First-principles data

transition-state theory on CCSD(T)//PBE0-D3(BJ) run on gas-phase reaction Sn(tBu)(NMe2)3 → SnH(NMe2)3 + Me2C=CH2 (remark: not checked against measurements) finished: log10[k∞(200 °C)/s⁻¹] = -21.0, log10[k∞(300 °C)/s⁻¹] = -15.0, log10[k∞(400 °C)/s⁻¹] = -10.7
transition-state theory on r²SCAN-D4//PBE0-D3(BJ) run on the gas-phase reaction AlMe2(StBu) → AlMe2(SH) + Me2C=CH2 (remark: not checked against measurements) finished: log10[k∞(200 °C)/s⁻¹] = -7.6, log10[k∞(300 °C)/s⁻¹] = -3.8, log10[k∞(400 °C)/s⁻¹] = -1.1
transition-state theory on r²SCAN-D4//PBE0-D3(BJ) run on gas-phase reaction ZnH(NiPr2) → ZnH(NHiPr) + propene (remark: not checked against measurements) finished: log10[k∞(200 °C)/s⁻¹] = -14.8, log10[k∞(300 °C)/s⁻¹] = -9.9, log10[k∞(400 °C)/s⁻¹] = -6.4
transition-state theory on ωB97M-V//PBE0-D3(BJ) run on gas-phase reaction Sn(OtBu)2 → Sn(OH)(OtBu) + Me2C=CH2 (remark: not checked against measurements) finished: log10[k∞(200 °C)/s⁻¹] = -13.4, log10[k∞(300 °C)/s⁻¹] = -8.7, log10[k∞(400 °C)/s⁻¹] = -5.3
transition-state theory on PBE0-D3(BJ) run on the gas-phase reaction Zn(tBu)Cl → ZnHCl + Me2C=CH2 (remark: not checked against measurements) finished: log10[k∞(200 °C)/s⁻¹] = -10.3, log10[k∞(300 °C)/s⁻¹] = -6.0, log10[k∞(400 °C)/s⁻¹] = -3.1
transition-state theory on ωB97M(2)//PBE0-D3(BJ) run on the gas-phase reaction Sb(iBu)3 → SbH(iBu)2 + Me2C=CH2 (remark: not checked against measurements) finished: log10[k∞(200 °C)/s⁻¹] = -15.4, log10[k∞(300 °C)/s⁻¹] = -10.2, log10[k∞(400 °C)/s⁻¹] = -6.6
transition-state theory on ωB97M(2)//PBE0-D3(BJ) run on gas-phase reaction ZnH(OEt) → ZnH2 + MeCHO (remark: not checked against measurements) finished: log10[k∞(200 °C)/s⁻¹] = -3.0, log10[k∞(300 °C)/s⁻¹] = -0.1, log10[k∞(400 °C)/s⁻¹] = 1.9
transition-state theory on ωB97M-V//PBE0-D3(BJ) run on gas-phase reaction ZrCl3(NHiPr) → ZrCl3(NH2) + propene (remark: not checked against measurements) finished: log10[k∞(200 °C)/s⁻¹] = -17.7, log10[k∞(300 °C)/s⁻¹] = -12.1, log10[k∞(400 °C)/s⁻¹] = -8.2
transition-state theory on r²SCAN-D4//PBE0-D3(BJ) run on the gas-phase reaction SnCl3(OiPr) → SnCl3(OH) + propene (remark: not checked against measurements) finished: log10[k∞(200 °C)/s⁻¹] = -9.0, log10[k∞(300 °C)/s⁻¹] = -5.0, log10[k∞(400 °C)/s⁻¹] = -2.1
transition-state theory on ωB97M-V//PBE0-D3(BJ) run on gas-phase reaction In(tBu)3 → InH(tBu)2 + Me2C=CH2 (remark: not checked against measurements) finished: log10[k∞(200 °C)/s⁻¹] = -4.1, log10[k∞(300 °C)/s⁻¹] = -1.1, log10[k∞(400 °C)/s⁻¹] = 1.0
transition-state theory on CCSD(T)//PBE0-D3(BJ) run on gas-phase reaction GeMe3(vinyl) → GeHMe3 + C2H2 (remark: not checked against measurements) finished: log10[k∞(200 °C)/s⁻¹] = -27.0, log10[k∞(300 °C)/s⁻¹] = -19.9, log10[k∞(400 °C)/s⁻¹] = -14.9
transition-state theory on CCSD(T)//PBE0-D3(BJ) run on gas-phase reaction Ca(NMe2)2 → CaH(NMe2) + MeN=CH2 (remark: not checked against measurements; the saddle lies below the separated products) finished: log10[k∞(200 °C)/s⁻¹] = 1.6, log10[k∞(300 °C)/s⁻¹] = 4.7, log10[k∞(400 °C)/s⁻¹] = 6.8